- MoRh2Al (space group P4/mmm), (110) surface, 6.0 Å film: r2SCAN+D3(BJ)+SOC surface energy 3.09 J/m²